Calculated properties

Li8Pb [#139] by DFT-r2SCAN => formation energy -0.17 eV/atom
Fe2Ir4Au3 [#12] by PET-OMat-S (machine-learned potential) => formation energy 0.24 eV/atom
SrMgS2 [Pmmn] by DFT-r2SCAN => formation energy -1.99 eV/atom
Ta2Mo5 [#166] by AM05 (remark: doubtful: it includes the strain energy of another functional's geometry) => formation energy -0.14 eV/atom
Ti2IrRhCo2Al2 [#115] by DFT-r2SCAN => formation energy -0.89 eV/atom
Sc2InO [#166] by DFT-r2SCAN => formation energy -1.84 eV/atom
Pb2Si2CGe3 [#35] by DFT-r2SCAN => formation energy 0.44 eV/atom
Fe2Cu3Ge [#194] by DFT (LDA) (remark: doubtful: it includes the strain energy of another functional's geometry) => formation energy 0.20 eV/atom
NbInF3 [Pm-3m] by DFT-PBEsol => formation energy -1.66 eV/atom
V3IrN [#221] by MACE-MPA-0 (machine-learned potential) => formation energy -0.78 eV/atom
LuCo5 [P6/mmm] by DFT-PBEsol => formation energy -0.10 eV/atom
Ba2SrMoO6 [#225] by DFT-r2SCAN => formation energy -2.89 eV/atom
BeAu2SiTeSe3 [#1] by DFT-HSE06 (remark: doubtful: it includes the strain energy of another functional's geometry) => formation energy -0.30 eV/atom
Sc2FeIn4Sn2 [#139] by MACE-MPA-0 (machine-learned potential) => formation energy -0.19 eV/atom
WRuNiSi3 [#160] by DFT-PBEsol => formation energy -0.21 eV/atom
MgHg3SeSTe2 [#8] by DFT-HSE06 => formation energy -0.52 eV/atom
Ga2TeSe [#187] by rev-vdW-DF2 => formation energy -0.43 eV/atom
LaCu5 [#216] by vdW-DF-cx => formation energy -0.11 eV/atom [experiment: LaCu5 (P6/mmm): formation enthalpy = -75.7 kJ/mol (298 K)]
SnCl2O3S2 [P3121] by DFT (LDA) (remark: doubtful: it relaxed to a cell whose proportions differ from the given one's by over 8%) => formation energy -1.09 eV/atom
TaMoNiAl [F-43m] by PET-OMat-S (machine-learned potential) => formation energy -0.15 eV/atom
W3NbAl2N2 [P3m1] by MS1 => formation energy -0.09 eV/atom
W2MoNi [#225] by DFT-r2SCAN => formation energy 0.29 eV/atom
YTiZr6Cu4 [#107] by DFT-r2SCAN => formation energy -0.08 eV/atom
ScB4Sb5 [#82] by DFT-PBEsol => formation energy 0.45 eV/atom